First-principles data

Formula; Symmetry; Case; Functional; Theoretical E_g [eV]; expt.
CuHg2GaSe4; I-4; +0.75% shear strain between [110] and [001]; HSE06; 0.46; -
B3As2Sb; Imm2; +2.4% biaxial strain in the (010) plane; HSE06; 1.54; -
Ba2CuO2I; R-3m; -; r²SCAN; 2.49; -
Lu2Zr2Se7; Fd-3m; -; HSE06; 0.78; -
orpiment (As2S3); P2_1/c; -; r2SCAN+D3(BJ); 2.14; band gap = 2.5 eV (monoclinic)
CsK2Cu3As2; R-3m; -; GGA-PBEsol; 0.97; -
Cs2ZnTiTe4; I-42m; -; DD-r2SCANH; 2.59; -
PtRhCu2; Cmmm; on the lattice of PtAgCu2; HSE06; 0.00; -
Hf3GeO8; P-43m; -; r2SCAN-L; 4.56; -
In4Co4BiSb3; P-43m; -; PBEsol+DMFT; 0.00; -
HfRhPtPd; Pmmm; -; HSE06; 0.00; -
CaPtAl; P-62m; -; LDA; 0.00; -
Zr3TaC; Pm-3m; -; r²SCAN; 0.00; -
Na2ZnSiTe4; I-4; -; SCAN+rVV10; 1.87; -
Ti2PdRhZn2In2; P-4m2; -; HSE06; 0.00; -
rock-salt MgSe; Fm-3m; at 3 GPa; HSE06; 2.74; MgSe (zincblende, F-43m) at ambient pressure: band gap = 4.0 eV